| crystal | case | method | remark | E_ads − E_ads(clean surface), positive if weaker [eV] |
|---|---|---|---|---|
| MoO2(acac)2 adsorbed on Mo(321) precovered with 5.4 CO per nm² | 1.67 nm² cell, acac: acetylacetonate | r2SCAN+rVV10//rev-vdW-DF2 | the same calculation in rev-vdW-DF2 missed its lab check on clean surfaces; an adsorbed state may be short-lived | 2.55 |